DFT results

According to r2SCAN+rVV10, CrHfTe4 (P2/m) has a Cr 3d orbital occupancy per atom of 4.9, a centroid of the occupied Cr 3d PDOS (EF = 0) of -1.91 eV, a Hf 5d orbital occupancy per atom of 2.9, a Te 5s orbital occupancy per atom of 1.8, a centroid of the occupied Te 5s PDOS (EF = 0) of -10.85 eV and a Te 5p orbital occupancy per atom of 4.3.
At the DFT (r2SCAN) level, Sc8Ti (I4/mmm) shows a formation enthalpy of 0.1 eV/atom.
According to DFT (r2SCAN), Sc4CuC2Sb (P-6m2) has an electronic density of states at the Fermi level N(EF) of 0.35 per eV per atom.
At the DFT (r2SCAN) level, Y3CoZn (P-1) shows an electronic density of states at the Fermi level N(EF) of 0.71 per eV per atom.
At the DFT (r2SCAN) level, CoPdGe4 (R-3m) shows a Re εr at 633 nm wavelength of -1.8 and an imaginary dielectric function ε2(633 nm) of 19.
At the r2SCAN+rVV10 level, K2Ni(C4O2S2)2·2H2O (P21/c) shows an effective mass of electrons of 15.00 m_0.
According to DFT (r2SCAN), CaLa6Y5 (C2/m) has a ⟨q_Bader⟩(Ca) of 1.07 e, a ⟨q_Bader⟩(La) of -0.17 e and a ⟨q_Bader⟩(Y) of -0.01 e.
At the DFT (r2SCAN) level, Ta2Pt9Al (P4/mmm) shows a worst-axis resistivity scaling figure of merit ρ0 × λ of 43.9 ×10⁻¹⁶ Ω m².